Simulation summary

crystal	space group	method	remark	enthalpy of mixing ΔH$_{mix}$ from the C2 end members BaMgAu$_2$Zn and BaMgAu$_2$Cd [meV atom⁻¹]
Ba$_3$Mg$_3$Au$_6$ZnCd$_2$	C2, #5	SG4	doubtful: it includes the strain energy of another functional's geometry	5.513
Ba$_3$Mg$_3$Au$_6$Zn$_2$Cd	C2, #5	DFT-LDA	doubtful: it includes the strain energy of another functional's geometry	3.955